AM05 gives an Au3Pd(0001) slab in No. 194 (9.4 Å film) a work function φ of 5.21 eV.